First-principles data

[PBEsol] ScAl₃ (Pm-3m, #221), random substitution of scandium by titanium, 12.0 per 100 lattice sites, or 48% of the Sc sites: d_min(Ti–Ti) = 3.96 Å, minimum interatomic distance r_min for Ti-Sc pairs = 3.95 Å, minimum interatomic distance r_min for Ti-Al pairs = 2.77 Å, d_min(Sc–Sc) = 3.95 Å, minimum interatomic distance r_min for Sc-Al pairs = 2.80 Å, d_min(Al–Al) = 2.78 Å